DFT results

monoclinic Cr1 F10 Fr2 H4 (#14)
functional: r2SCAN+U
heat of formation: -2.37 eV atom⁻¹

cubic Br6 F1 Li4 Mo1 (#216)
functional: r2SCAN+U+rVV10
heat of formation: -1.62 eV atom⁻¹

rhombohedral Ag2 Ca1 Cl6 Sr1 (#146)
functional: r2SCAN+rVV10
heat of formation: -1.95 eV atom⁻¹

monoclinic Al2 Sr2 Zn3 (#12)
functional: DFT (r2SCAN)
heat of formation: -0.21 eV atom⁻¹

tetragonal Ga4 In1 Ir1 Y1 (#123)
functional: DFT (r2SCAN)
heat of formation: -0.58 eV atom⁻¹

rhombohedral Ba12 Pd7 Sr1 (#148)
functional: DFT (r2SCAN)
heat of formation: -0.44 eV atom⁻¹

hexagonal Au2 Ca1 Zn3 (#191)
functional: DFT (r2SCAN)
heat of formation: -0.45 eV atom⁻¹

Fr2CdH4 (Pnma)
functional: DFT (r2SCAN)
heat of formation: -0.22 eV atom⁻¹